At the LDA level, a neutral Pb-on-Se antisite defect (PbSe) in Pb2SeTe (P-1, no. 2) (cell size N_atoms = 32) shows a net magnetic moment of the simulation cell (spin only) of 0.000 μB and a maximum local spin moment of 0.000 μB.

At the PBE level, CsCl-type LaZn shows a D(E) averaged from about 0.4 eV below to about 0.4 eV above EF of 0.970 states/eV per atom, an isotropically averaged Drude plasma energy of 4.738 eV and a directionally averaged resistivity–mean free path product of 11.58 10⁻¹⁶ Ω m².